Simulation summary

crystal & space group & functional & bulk modulus [GPa] \\
\hline
BiGaO$_{3}$ & P2$_{1}$/c, #14 & DFT (PBEsol) & 58 \\
Hf$_{2}$NbC$_{3}$ & P-3m1, #164 & SevenNet-l3i5 (machine-learned potential) & 260 \\